| formula | space group | system | functional | remark | result |
|---|---|---|---|---|---|
| monoclinic zirconium(IV) oxide | - | silicon incorporated on the zirconium sublattice (SiZr), μ_tot(q = +1) = 1 μB, μ_tot(q = 0) = 0 μB, q = 0 in a metastable atomic configuration | DD-r2SCAN | it has rearranged away from the named sites | charge-state transition level (0/+) referenced to the VBM 1.48 eV; charge-state transition level (0/+) under the CBM 4.53 eV |
| isolated Ti atom on suspended defect-free graphene, strained 4% biaxially in tension | - | at the saddle point for penetration through the sheet | r2SCAN+rVV10 | - | distance of the atom from the monolayer mid-plane 0.41 Å; Bader charge of Ti 1.67 e; atomic moment of titanium by Hirshfeld analysis 0.58 μ_B; total magnetisation 2 μ_B; d_min(Ti–C) 1.94 Å; E_def(sheet) 11.79 eV |
| H-terminated Si(100)-(2×1), one H per dimer atom, after substituting Br for 6.8 H per nm² | - | removal of one surface atom as SiBr2(g), cell area 1.18 nm² | HSE06//r2SCAN+rVV10 | not checked against measurements; an upper bound | removal energy at the easiest site found, with any ligands taken from the surface 5.05 eV |
| gas-phase reaction Pb(NEtMe)2 → Pb(NHMe)(NEtMe) + C2H4 | - | - | PBE0-D3(BJ) | not checked against measurements | reaction enthalpy at 298 K 86.6 kJ mol⁻¹; ΔS_rxn at 298 K and 1 bar 178 J/(mol K) |
| a-InGaZnO4 functionalized with OH at 6.9 groups/nm² | - | C atom (in C2H6Si; bonded to 3 H and Si; C-Si 1.88 Å) of the adsorbed product of the step O-H* + O-SiMe2(NMe2)* → (O)2SiMe2* + HNMe2 (earlier: SiMe2(NMe2)2 binds at O-H and loses NMe2 as HNMe2), adsorbed at a surface density of 0.86 × 10¹⁴ per cm² | HSE06 ΔSCF on r2SCAN+rVV10 geometries | not checked against measurements; one small patch, and a learned potential made the glass; the surface is metastable, as it has a lower form; the product may have lower forms | C 1s XPS chemical shift vs. C bonded to 3 H and one Si in gas-phase BDMADMS -0.77 eV |
| aluminium | Fm-3m, cubic | single vacancy (VAl) | r2SCAN | this method missed its lab check on diffusion in compounds, but not in pure metals | migration barrier 0.78 eV; total diffusion activation energy (formation + migration) 1.52 eV |
| LuPtSn | P-62m | r2SCAN structure | LAK + Boltzmann transport with a constant mean free path | the same calculation in r2SCAN missed its lab check; so anisotropic that a polycrystal's value can lie far from the mean | ordinary Hall coefficient R0 at 295 K in a weak field parallel to a (negative for electron-like carriers) 3.83 ×10⁻¹⁰ m³/C; initial slope dρ_H/dB of the ordinary Hall resistivity at 295 K for B ∥ c (negative if electron-like) 29.3 ×10⁻¹⁰ m³/C; direction-averaged initial slope dρ_H/dB of the ordinary Hall resistivity at 295 K (negative if electron-like) 12.3 ×10⁻¹⁰ m³/C |
| non-crystalline In–Ga–Zn oxide with [In]:[Ga]:[Zn] = 5:1:6 | - | O atom (bonded to 3 In and 1 Ga; 3.23 Å from the defect) at an O vacancy holding one H (charge +1; as H on metal; the missing O was bonded to 2 In and 2 Zn; nearest metals Zn at 2.0 Å, In at 2.2 Å, Zn at 2.2 Å, In at 2.3 Å and Ga at 3.7 Å) | LAK on r2SCAN geometries | such values missed their lab check; a learned potential made the glass | ¹⁷O QCC (C_Q) 2.64 MHz |
| bare Mo(110) | - | reaction Ru(tmm)(CO)3 → Ru(tmm)(CO)2* + CO* (Ru(tmm)(CO)3 = tricarbonyl(trimethylenemethane)ruthenium) at a full inhibitor layer of trimethoxy(propyl)silane (bound by Si(nPr)(OMe)3 → SiC5H13O2* + CH2O* + ½ H2; 2.0 per nm²), less one molecule per cell,, 1.54 nm² cell, gas at 10 Pa | transition-state theory on rev-vdW-DF2//r2SCAN+rVV10 | not checked against measurements; the inhibitors move aside, over an unknown barrier; with estimated vibrations | Arrhenius Ea of the reaction from the adsorbed state at 250 °C 0.68 eV; log10[k(250 °C)/s⁻¹] for the adsorbed precursor state reacting 6.6; log10 of the reverse rate constant in s⁻¹ at 250 °C 12.7; log10(forward TOF / s⁻¹) at 250 °C, without the back reaction 4.2 |
| the gas-phase dissociation P(SH)2⁻ → P(SH) + SH⁻ | - | - | ωB97M-V//ωB97X-D3(BJ) | not checked against measurements; a ground state's spin is unsure | E_diss at 0 K 2.25 eV |
| Ag-doped Cu(111) (one substitutional Ag in the topmost layer) | - | - | rev-vdW-DF2 | - | Ag height above the topmost atoms of the clean surface 0.31 Å; off-center displacement of Ag 0.31 Å; shortest d(Ag–Cu) 2.61 Å; Bader charge on Ag -0.14 e; max. host atom displacement 0.05 Å |
| N occupying the oxygen site in amorphous 1:4:1 In-Ga-Zn oxide | - | charge -1, as a nitride ion, with N bonded to Ga at 1.87 Å, Ga at 2.00 Å, Ga at 2.01 Å, Ga at 2.04 Å | r2SCAN | a learned potential made the glass | wavenumber of the highest harmonic normal mode of the defect in a frozen host 721 cm⁻¹; Bader charge q_Bader of that N -1.66 e |
| gaseous Ru(CH2CHCHCH2)(PhEt) | - | PhEt: ethylbenzene | PBE0-D3(BJ) | - | closest ruthenium-carbon contact between central atom and ligand 2.121 Å; longest Ru–C coordination bond length at the Ru centre 2.222 Å; IAO charge on the central Ru 0.61 e; Bader atomic charge at the Ru centre 0.64 e |
| wz-AlN with a cation-site Gd concentration of 8.33% | - | (0001) film, biaxial strain ε = 0%, one Al44Gd4N48 quasirandom cell, no domain walls | r2SCAN+rVV10 | not checked against measurements | e33 piezoelectric coefficient 1.61 C/m²; e31 piezoelectric coefficient -0.64 C/m²; e15 piezoelectric coefficient -0.35 C/m²; e31,f -1.19 C/m² |
| initially clean rutile TiO2(110) with 2.6 adsorbed HCl molecules per nm² | - | cell area 1.15 nm² | r2SCAN+rVV10 | sensitive to the slab's thickness | mean Bader charge of added Cl bonded to 1 Ti -0.57 e; d(Cl-Ti), mean for added Cl bonded to 1 Ti 2.279 Å |
| gallium monoarsenide | F-43m, cubic | ordered alloy with C on 1 of 8 Ga sites, cell formula Ga7CAs8, SG F-43m, charge 0, tensile axis [111], other σij = 0 | r2SCAN | run without spin, though a magnetic state lies lower at the highest stress | tensile stress (true) at 1% extension 1.22 GPa; tensile stress (true) at 2.5% extension 2.93 GPa; tensile stress (true) at 5% extension 5.24 GPa; tensile stress (true) at 6.2% extension 5.96 GPa; tensile stress (true) at 7.5% extension 6.55 GPa; tensile stress (true) at 10% extension 7.69 GPa |
| α-cristobalite SiO2(101) with 4.9 single silanols per nm² | - | etch step (*O)HfF3 + HCl(g) → *OH + HfClF3(g) (HCl breaking the last Hf-O back bond; once the site has reacted with 2 HF; Hf in place of the reacting Si atom; the site also has a dative bond to *OH), 1.63 nm² cell | RPBE//r2SCAN+rVV10 | r2SCAN+rVV10 missed its lab check on barriers; a higher saddle may lie on the way; the products lie above the transition state; the reference surface relaxed to a lower form; the saddle covers only a later part of the step | activation barrier relative to the adsorbed reactants 0.68 eV; transition-state energy minus the sum of the isolated reactant energies 0.98 eV; overall activation energy (maximum energy rise from any state to any later state, desorption included) 0.98 eV |
| the reaction Co(CH3CH(CH2)CH3)(tmeda)Cl* + H* → Co(tmeda)Cl* + CH3CH(CH3)CH3* on Al/Co-terminated CoAl(110) | - | tmeda: tetramethylethylenediamine | harmonic transition-state theory on RPBE//rev-vdW-DF2 | a bond is so stretched that an adsorbate may be little more than its pieces; may include the slab's own magnetism; the barrier may be far too high, as the path may not begin at the reactant's lowest pose; the path may not begin at the reactant's pose; further bonds break past the saddle | log10 of the forward rate constant in site⁻¹ s⁻¹ at 200 °C and unit coverages 3.9; log10 of the forward rate constant in site⁻¹ s⁻¹ at 300 °C and unit coverages 5.5; log10 of the forward rate constant in site⁻¹ s⁻¹ at 400 °C and unit coverages 6.7 |
| N_O in a-Ga2O3 | - | in place of an O atom that had three Ga nearest neighbors at 1.85, 1.85 and 1.96 Å | r2SCAN | a learned potential made the glass; not checked against measurements, and a related check on crystals missed; a single hole may be bound too weakly; one site in one model | effective U parameter (correlation energy) 0.47 eV |
| AlCl3 adsorbed on Al-terminated θ-CuAl2(001) precovered with 8.2 Cl per nm² | - | 1.46 nm² cell | rev-vdW-DF2 | this method missed its lab check on clean surfaces; the surface itself rearranges; the layer rearranges into a higher form than its reference, and a lower one may exist; an adsorbed state may be short-lived | adsorption energy (negative values indicate binding) -0.47 eV; shift in adsorption energy vs. the clean surface (positive if weaker) 1.36 eV |
| first intermediate in the aqueous cleavage of the Si-H bond of SiF3-H by water | - | 3 further explicit waters, in pure water, associative path; at this point: adduct | ωB97M-V/SMD//B3LYP-D4 | - | Wiberg bond index of the Si–H bond to the leaving group 0.83; IAO charge on the central Si atom 1.80 e; net atomic charge of the leaving H from IAO population analysis -0.25 e; WBI of the newly formed Si–O bond 0.57 |
| bare monoclinic WO3(001) | - | ordered monolayer of the phosphonic acid C4H11O3P (R-PO(OH)2 → RPO3H* + H*, R = butyl, H* on a surface anion) | rev-vdW-DF2 | not checked against measurements; a small difference, which magnifies errors; at one density or more, protons moved, so the layer isn't quite the equation's product | differential reaction energy per molecule from 1.84 to 3.69 molecules/nm² (negative = favorable) -2.0 eV |
| ZrAu3 | Pmmn, orthorhombic | averaged over crystal orientations, single-crystalline, specularity p = 0, a axis shorter than b | PBEsol + a Boltzmann size-effect model | not checked against measurements; its bulk resistivity comes from a calculation that missed its lab check | electrical resistivity at T = 295 K for a square cross-section interconnect line with 5 nm width 60.1 μΩ cm; electrical resistivity at T = 295 K for a square cross-section interconnect line with 10 nm width 43.7 μΩ cm; electrical resistivity at T = 295 K for a square cross-section interconnect line with 20 nm width 35.7 μΩ cm; electrical resistivity at T = 295 K for a square cross-section interconnect line with 50 nm width 31.1 μΩ cm |
| ordered Hf0.5Zr0.5O2 | Pc, monoclinic | carbon–nitrogen defect pair (CO–NO), polar orthorhombic phase, alternating Hf and Zr (001) layers, charge state -1, one O site coordinated by 2 Hf (2.12–2.24 Å) and 2 Zr (2.15–2.26 Å), the other by 2 Zr (2.04–2.16 Å) and 1 Hf (2.13 Å) | r2SCAN | - | Bader atomic charge at a single Hf site (distance to defect centre: 2.1 Å) 2.45 e; Bader atomic charge at a single Zr site (distance to defect centre: 2.3 Å) 2.58 e; Bader atomic charge at a single Zr site (distance to defect centre: 2.4 Å) 2.61 e; O Bader charge averaged over 2 atoms located 2.5 Å from the center of the defect -1.33 e; Bader atomic charge at a single O site (distance to defect centre: 2.6 Å) -1.31 e; Bader atomic charge at a single Zr site (distance to defect centre: 2.7 Å) 2.48 e |
| elemental ruthenium | P63/mmc, hexagonal | Mn on Ru's site at the I1 stacking fault on (0001) | r2SCAN | - | magnetic moment of Mn at the site nearest the fault plane 3.28 μ_B; magnetic moment of Mn far from the fault 3.08 μ_B |
| amorphous In-Ga-Zn oxide (In:Ga:Zn = 2:3:1) | - | In atom (neighbours O at 2.10, 2.13, 2.16, 2.21, 2.23 and 2.36 Å; nearest metal Ga at 3.03 Å; 4.51 Å from the defect) at an O vacancy holding one H (charge 0; as H on metal; the missing O was bonded to 2 Ga and 1 Zn; nearest metals Zn at 2.1 Å, In at 2.1 Å, In at 2.5 Å, Ga at 3.2 Å and Ga at 3.6 Å) | LAK on r2SCAN geometries | not checked against measurements; a learned potential made the glass; the isotropic part lacks core polarization; this form is never the stable one in HSE06 | ¹¹⁵In Fermi contact hyperfine coupling 74.6 MHz; ¹¹⁵In HFCC (smallest-magnitude principal component) 72.9 MHz; ¹¹⁵In hyperfine coupling tensor principal component (intermediate in magnitude) 73.5 MHz; ¹¹⁵In hyperfine coupling tensor principal component (largest in magnitude) 77.5 MHz |
| non-crystalline In–Ga–Zn oxide with [In]:[Ga]:[Zn] = 5:1:3 | - | O atom (bonded to 2 In and 2 Zn; 3.30 Å from the defect) at an O vacancy holding one H (charge +1; as H on metal; the missing O was bonded to 2 In, 1 Ga and 1 Zn; nearest metals Ga at 2.0 Å, In at 2.3 Å, In at 2.5 Å, Zn at 2.5 Å and In at 3.4 Å) | HSE06 on r2SCAN geometries | such values missed their lab check; a learned potential made the glass | ¹⁷O QCC (C_Q) 4.01 MHz |
| adsorbate-free, TiO2-terminated (001) slab of tetragonal SrTiO3 | - | etch step CH3F(g) → CH3 (on 1 O) + F (on 1 Ti) (CH3F breaking its C-F bond), cell area 1.21 nm² | r2SCAN+rVV10 | not checked against measurements | E_ads before reaction (negative = bound) -0.70 eV; reaction energy from the separated reactants to the product -1.82 eV |
| wurtzite beryllium monoxide | P63mc, hexagonal | interstitial molybdenum atom (Mo_i), using elemental reference phases for the atomic chemical potentials | rev-vdW-DF2 with HSE06 band edges | a lower state may be missing; not checked against measurements | energy of defect formation with the Fermi level at the gap centre 13.11 eV; preferred defect charge q with the electron chemical potential at mid-gap 1 e |
| gaseous Si(OMe)⁻ | - | triplet, anion of: methoxosilicon | PBE0-D3(BJ)//ωB97X-D3(BJ) | the singlet is spin-contaminated, so the true gap is probably about twice this | singlet–triplet splitting ΔEST (singlet minus triplet, no ZPE) 0.17 eV |
| amorphous In-Ga-Zn oxide (In:Ga:Zn = 1:3:6) | - | Ga atom (bonded to 4 O; 2.91 Å from the defect) at interstitial H (charge -1; as a hydroxyl; nearest metals Zn at 2.4 Å, Ga at 2.4 Å, Zn at 2.6 Å, Ga at 2.9 Å and Zn at 3.2 Å) | r2SCAN | not checked against measurements; a learned potential made the glass; it may ionize in a larger cell; metals trap two of the electrons, and in HSE06 such forms are almost never as stable as charge +1; without the cell's charged background, about 0.2 eV higher per unit of positive charge; with the core hole its sign may differ | initial-state ΔBE(Ga 1s) vs. the Ga mean in the defect-free film -0.37 eV; change in the atom's initial-state Ga 1s binding energy on introducing the defect -0.23 eV |
| gaseous SiPhF3 | - | name: trifluoro(phenyl)silane | r2SCAN-D4//ωB97X-D3(BJ) | not checked against measurements | ionisation energy (vertical) 9.68 eV; adiabatic ionisation potential (AIP) 9.37 eV |